Calculated properties

According to r²SCAN+rVV10, a (110) slab of cubic MoYRa<sub>2</sub>O<sub>6</sub> (space group Fm-3m) (8.9 Å film) has an electron work function of 2.94 eV. According to LDA, a (001) slab of orthorhombic Au<sub>5</sub>Pd<sub>4</sub> (space group Immm) (11.9 Å film) has an electron work function of 5.51 eV. According to r²SCAN, a (100) slab of orthorhombic Ru<sub>2</sub>MoNb<sub>3</sub> (space group Cmmm) (8.9 Å film) has an electron work function of 4.51 eV. According to optB88-vdW, a (010) slab of orthorhombic Au<sub>4</sub>Pd<sub>3</sub> (space group Immm) (5.9 Å film) has an electron work function of 5.50 eV.